DFT results

Sr1 Te2 (I4/mcm) was studied in DFT-PBEsol, where its bulk modulus equals 37 GPa.
Hf3 N4 Zr1 (Cmmm) was studied in r2SCAN+D3(BJ)-ATM, where its bulk modulus equals 281 GPa.
Cd2 Co1 (Fddd) was studied in PET-OMat-S (machine-learned potential), where its bulk modulus equals 70 GPa.
Hf4 N5 Nb1 (R-3m) was studied in MACE-MPA-0 (machine-learned potential), where its bulk modulus equals 280 GPa.
Within PET-OMat-S (machine-learned potential), fcc elemental tin is found to have a bulk modulus of 47 GPa. Experimentally, Sn (I41/amd) has a bulk modulus of 52.9 GPa.
Within PET-OMat-S (machine-learned potential), Bi1 Sb1 Y2 (R-3m) is found to have a bulk modulus of 53 GPa.
ZrGeO4 (zirconium orthogermanate) (Pmn2_1) was studied in SevenNet-0+D3(BJ) (machine-learned potential), where its bulk modulus equals 205 GPa. Experimentally, ZrGeO4 (I41/a) has a bulk modulus of 238 GPa.
As4 In5 P1 (Cm) was studied in MACE-MPA-0 (machine-learned potential), where its bulk modulus equals 56 GPa.